We ran ωB97M-V//ωB97X-D3(BJ) on the formation of the MoS⁺/S⁻ ion pair in electron collisions with free MoS2 molecules (remark: not checked against measurements) and found that its 0 K thermochemical limit for the reaction is 9.70 eV.